| Compound | Space group | System | Method | Calculated widest gap near the Fermi level [eV] | Calculated gap between filled and empty levels [eV] |
|---|---|---|---|---|---|
| rhombohedral PbReF₆ | R-3 | neutral F interstitial, 32-atom host supercell | LDA | 0.913 | 0.000 |